{"compound": "a-SiO2 (4.1 OH/nm²) bearing O-MoOF3* from O-H* + MoOF4 → O-MoOF3* + HF", "system": "H2 adsorbed, 1.45 nm² cell, gas at 10 Pa", "method": "transition-state theory on rev-vdW-DF2//r²SCAN+rVV10", "remark": "not checked against measurements; one patch of a glass that a learned potential made; the slab has a lower form", "log10 of the equilibrium fractional coverage by the intact molecule, ignoring reactions (250 °C)": -6.8}
{"compound": "clean tungsten (110) surface", "system": "Hf(NO3)4 adsorbed on a full inhibitor layer of bis(dimethylamino)dimethylsilane (bound by SiMe2(NMe2)2 → SiC4H12N* + C2H6N*; 1.3 per nm²), 1.48 nm² cell, gas at 10 Pa", "method": "transition-state theory on rev-vdW-DF2//r²SCAN+rVV10", "remark": "not checked against measurements; the adsorbed precursor is ionized, so this holds only at about one per cell; with estimated vibrations", "log10 of the equilibrium fractional coverage by the intact molecule, ignoring reactions (250 °C)": -6.2}
{"compound": "clean TiN(100)", "system": "MoCl5 adsorbed on a full inhibitor layer of trimethoxy(phenyl)silane (bound by SiPh(OMe)3 → SiC8H11O2* + CH3O*; 1.1 per nm²), less one molecule per cell,, 1.78 nm² cell, gas at 10 Pa", "method": "transition-state theory on optB88-vdW//r²SCAN+rVV10", "remark": "not checked against measurements; with estimated vibrations", "log10 of the equilibrium fractional coverage by the intact molecule, ignoring reactions (400 °C)": 0.0}
{"compound": "amorphous MoO3 with an OH density of 4.1 nm⁻², as a model of native Mo oxide", "system": "Mo(CO)6 adsorbed, 1.46 nm² cell, gas at 10 Pa", "method": "transition-state theory on HSE06-D3(BJ)//r²SCAN+rVV10", "remark": "not checked against measurements; one patch of a glass that a learned potential made", "log10 of the equilibrium fractional coverage by the intact molecule, ignoring reactions (250 °C)": -7.4}
{"compound": "amorphous Si3N4 surface with 4.3 NH2 nm⁻² and 4.3 NH nm⁻²", "system": "bis(ethylcyclopentadienyl)ruthenium adsorbed on a full inhibitor layer of benzotriazole (bound by benzotriazole + NH2* → C6H4N3* + NH3; 3.4 per nm²), 1.16 nm² cell, gas at 10 Pa", "method": "transition-state theory on rev-vdW-DF2//r²SCAN+rVV10", "remark": "not checked against measurements; one patch of a glass that a learned potential made; the slab has a lower form; with estimated vibrations", "log10 of the equilibrium fractional coverage by the intact molecule, ignoring reactions (250 °C)": -9.2}
{"compound": "clean molybdenum (110) surface", "system": "(diisopropylamino)silane adsorbed on a full inhibitor layer of (dimethylamino)trimethylsilane (bound by SiMe3(NMe2) → SiC5H14N* + ½ H2; 2.0 per nm²), 1.54 nm² cell, gas at 10 Pa", "method": "transition-state theory on rev-vdW-DF2//r²SCAN+rVV10", "remark": "not checked against measurements; its electronic state is in doubt; with estimated vibrations", "log10 of the equilibrium fractional coverage by the intact molecule, ignoring reactions (250 °C)": -11.1}
{"compound": "clean copper (100) surface", "system": "HfCl4 adsorbed on a full inhibitor layer of aniline (bound by aniline → C6H6N* + ½ H2; 3.9 per nm²), 1.01 nm² cell, gas at 10 Pa", "method": "transition-state theory on optB88-vdW//r²SCAN+rVV10", "remark": "not checked against measurements; with estimated vibrations", "log10 of the equilibrium fractional coverage by the intact molecule, ignoring reactions (250 °C)": -6.3}
{"compound": "amorphous Al2O3 with 7.2×10¹⁴ OH/cm²", "system": "butanal adsorbed, 1.11 nm² cell, gas at 10 Pa", "method": "transition-state theory on r²SCAN+rVV10", "remark": "not checked against measurements; includes a surface proton's move; one patch of a glass that a learned potential made; the slab has a lower form", "log10 of the equilibrium fractional coverage by the intact molecule, ignoring reactions (250 °C)": -3.2}
{"compound": "clean ruthenium (0001) surface", "system": "(cyclopentadienyl)tris(dimethylamido)hafnium adsorbed on a full inhibitor layer of acetic acid (bound by AcOH → C2H3O2* + ½ H2; 7.6 per nm²), 1.57 nm² cell, gas at 10 Pa", "method": "transition-state theory on optB88-vdW//r²SCAN+rVV10", "remark": "not checked against measurements; with estimated vibrations", "log10 of the equilibrium fractional coverage by the intact molecule, ignoring reactions (250 °C)": -8.7}
{"compound": "amorphous HfO2 with 6.7×10¹⁴ OH/cm²", "system": "trichloro(cyclopentadienyl)hafnium adsorbed on a full inhibitor layer of (dimethylamino)trimethylsilane (bound by SiMe3(NMe2) + H* → SiC3H9* + C2H7N; 2.5 per nm²), 1.19 nm² cell, gas at 10 Pa", "method": "transition-state theory on r²SCAN+rVV10", "remark": "not checked against measurements; one patch of a glass that a learned potential made; with estimated vibrations", "log10 of the equilibrium fractional coverage by the intact molecule, ignoring reactions (250 °C)": -7.5}
{"compound": "amorphous Ta2O5 with 4.7 OH per nm²", "system": "bis(ethylcyclopentadienyl)ruthenium adsorbed on a full inhibitor layer of acetic acid (bound by AcOH + OH* → C2H3O2* + H2O; 3.9 per nm²), 1.27 nm² cell, gas at 10 Pa", "method": "transition-state theory on optB88-vdW//r²SCAN+rVV10", "remark": "not checked against measurements; one patch of a glass that a learned potential made; the slab has a lower form; with estimated vibrations", "log10 of the equilibrium fractional coverage by the intact molecule, ignoring reactions (250 °C)": -4.7}
{"compound": "AlN(0001) surface (3/4 ML NH2 + 1/4 ML NH3 atop Al) bearing N-MoOCl3* formed from N-H* and MoOCl4 with release of HCl", "system": "H2 adsorbed, 1.00 nm² cell, gas at 10 Pa", "method": "transition-state theory on rev-vdW-DF2//r²SCAN+rVV10", "remark": "not checked against measurements; the polar slab has an unscreened field; the precursor's own reaction is doubtful; the reference surface relaxed to a lower form", "log10 of the equilibrium fractional coverage by the intact molecule, ignoring reactions (250 °C)": -7.5}
{"compound": "amorphous Si2N2O surface terminated with 1.7 NH2, 3.4 OH and 3.4 NH groups per nm²", "system": "PCl3 adsorbed, 1.18 nm² cell, gas at 10 Pa", "method": "transition-state theory on ωB97M-V//r²SCAN+rVV10", "remark": "not checked against measurements; one patch of a glass that a learned potential made; the slab has a lower form", "log10 of the equilibrium fractional coverage by the intact molecule, ignoring reactions (250 °C)": -7.4}
{"compound": "Si(100)-(2×1):H with one H per dimer atom", "system": "TiI4 adsorbed, 1.18 nm² cell, gas at 10 Pa", "method": "transition-state theory on r²SCAN+rVV10", "remark": "not checked against measurements", "log10 of the equilibrium fractional coverage by the intact molecule, ignoring reactions (250 °C)": -10.0}